First-principles data

formula, system, theory, remark, result
adsorbed CH3CH2OH on a molybdenum (110) surface already covered with 1.7 ethylbenzene molecules per square nanometer, "1.75 nm² cell, PhEt: ethylbenzene", rev-vdW-DF2, this method missed its lab check on clean surfaces; the search may have missed a lower arrangement of the layer, binding energy to the surface (negative if bound) -0.73 eV
reaction Ru(C2H5)Cp(CO)2* → Ru(C2H5)(CO)2* + (Cp)* on Ru(10-15) precovered with 8.9 CO per nm², A = 1.69 nm², harmonic transition-state theory on r²SCAN+rVV10//rev-vdW-DF2, "the same calculation in rev-vdW-DF2 missed its lab check on clean surfaces' barriers; the barrier may be far too high, as the path may not begin at the reactant's lowest pose; any barrier to entering the layer is left out; DFT didn't follow the whole path; may be too fast, as any rise to the separated fragments isn't counted", "log10 of the reactive sticking probability at 300 °C, assuming no blocking by the layer 0.0"